Q: What does SCAN give for Na7Ag5Sb4O16 in P2, #3 (remark: doubtful: it includes the strain energy of another functional's geometry)?
A: The mixing energy relative to Ag3SbO4 and Na3SbO4 in the P4122 structure is -12.65 meV per atom.